Calculated properties

[r2SCAN] ordered CdSe0.75Te0.25 (space group Pm), neutral selenium-site vacancy (V_Se) (site 3 of 3), calculated in a cell of 32 atoms: average displacement of first-nearest-neighbor atoms away from the defect site = -0.140 angstrom, greatest distance moved by any host atom = 0.935 angstrom
[HSE06] CdMgSSe (space group Cm): shortest interatomic contact = 2.460 angstrom
[PBEsol] ε-FeSi (space group P213), (001) surface, 4.4 Å film (remark: doubtful): surface formation energy = 2.6 J m⁻²
[PBEsol] NiAs-type NbS (space group P6_3/mmc): formation energy = -1.1 eV per atom
[DD-r²SCANH] Ge2O8TiZr (space group I-4): theoretical band gap E_g = 4.9 eV
[HISS] Fe3Al2 (space group Fdd2), (010) surface, 9.2 Å film: total magnetic moment per atom = 1.6 μ_B/atom
[r2SCAN] As5In6N (space group P3m1), neutral indium-on-arsenic antisite defect (In_As) (site 5 of 5), relative to the pure elements, supercell of 36 atoms: formation energy E_f = 2.3 eV
[HSE06] CdPo (space group F-43m): theoretical minimum direct band gap = 0.212 eV
[r2SCAN] Cu2RbS4V (space group Ama2), substitutional phosphorus impurity at the sulfur site (P_S) (next to 2 Cu and 1 V), sublattice concentration 1/16: net spin magnetic moment per cell = 1 μ_B
[BEEF-vdW] FeNb3Zr2 (space group R-3m), substitutional tantalum impurity at the niobium site (Ta_Nb), sublattice concentration 1/12: near-Fermi-level density of states (DOS, window half-width ≈ 0.4 eV) = 0.939 states/eV per atom
[PET-OMat-S (machine-learned potential)] Ca3Mg2Ga (space group Cmmm): volume = 29 Å³/atom
[PBEsol] CuFeO (100) (space group P4/nmm), thickness t = 11.3 Å (remark: not the ground state): near-Fermi-level density of states (DOS, window half-width ≈ 0.2 eV) = 0.519 states/eV per atom, spin polarisation of the electronic states near the Fermi level = -39.94 %, highest spin magnetic moment among all atomic sites = 3.302 μ_B
[r2SCAN] Be2Hf (space group P6/mmm), substitutional scandium impurity at the hafnium site (Sc_Hf), sublattice concentration 1/12: length of lattice vector a = 3.789 angstrom, cell length c = 3.167 angstrom, mean dopant–neighbour distance over the 12 closest atoms = 2.732 angstrom, volumetric strain based on volume per atom = 0.471 %
[PBEsol] ordered Mn2Ga0.5Al2.5 (space group C2/m): longitudinal sound velocity v_l (polycrystalline) = 6.551 km/s, transverse acoustic velocity v_T in polycrystalline form = 3.812 km/s, Debye temperature from elastic constants = 520.6 K
[PBEsol] Mg3SSe2 (space group Cc): compression modulus = 51 GPa
[r2SCAN] Ge5Si (001) (space group P2_1), 11.8 Å slab, dangling bonds saturated with H: EA = 3.7 eV
[PET-OMat-S (machine-learned potential)] Co2Cu3Ni2 (space group R3m): second-order elastic constant C44 = 59.63 GPa, Poisson's ratio (Hill) = 0.314
[r2SCAN] Hf2Ir2La (space group I4/mmm): length of lattice vector a = 4.507 angstrom, cell length c = 11.04 angstrom
[r²SCAN+D3(BJ)-ATM] Cl4Cs2Pt (space group P4/mmm), substitutional gallium impurity at the platinum site (Ga_Pt), sublattice concentration 1/4: net spin magnetic moment per cell = 1 μ_B, highest spin magnetic moment among all atomic sites = 0.318 μ_B
[PET-MAD-S 1.6 (machine-learned potential)] Ti3TaN (space group Pm-3m), S substituting for N, 1 in 8: energy of substitution = 2.3 eV
[HISS] NpPd2Si2 (100) (space group I4/mmm), thickness t = 4.0 Å (remark: not the ground state): total magnetic moment per atom = 0.8 μ_B/atom
[r2SCAN] BaLaNO (100) (space group Pca2_1), thickness t = 7.4 Å: surface formation energy = 0.6 J m⁻²
[HSE06] InNi2Sn2 (100) (space group Pmmn), thickness t = 6.6 Å: near-Fermi-level density of states (DOS, window half-width ≈ 0.2 eV) = 0.350 states/eV per atom
[PBEsol] AsW (110) (space group I4_1md), thickness t = 4.7 Å: surface formation energy = 1.3 J m⁻²